Simulation summary

r2SCAN run on PdBaSiGe2(100) slab (No. 107), slab thickness = 9.0 Å finished: surface energy per unit area = 0.76 J/m^2
r2SCAN run on Al2Ga3P2Sb3 (No. 8), neutral gallium-on-antimony antisite (GaSb) (site 3 of 3), calculated in a cell of 30 atoms finished: average outward relaxation of the first-neighbor shell around the defect = -0.147 Å, largest displacement of a host atom = 0.187 Å
PET-MAD-S 1.6+D3(BJ) (machine-learned potential) run on SnTi2Hf2S10 (No. 12), atomically thin sheet, 2-layer-thick film finished: cleavage energy E_cl = 0.39 J/m^2
HSE06 run on Pd2Cu3Ga8 (Cmmm), (010) surface, 18.4 Å film (remark: doubtful) finished: density of states within about 0.2 eV of the Fermi energy = 0.227 states/eV per atom
PBEsol run on Ni3AuC (Pm-3m) finished: density of states within about 0.4 eV of the Fermi energy = 0.905 states/eV per atom, spin polarization around the Fermi energy = -8.52 %, largest local spin magnetic moment μ_spin = 0.158 μB
r2SCAN run on MgCaP (No. 139), neutral vacant calcium site (VCa), calculated in a cell of 30 atoms finished: theoretical highest occupied to lowest unoccupied eigenvalue gap = 0.000 eV
r2SCAN+rVV10 run on MnCa2I6 (No. 162) finished: average volume per atom = 38.1 A^3/atom
r2SCAN run on Ru2Rh3Pt4 (C2/m), (100) surface, 21.8 Å film finished: density of states within about 0.2 eV of the Fermi energy = 1.324 states/eV per atom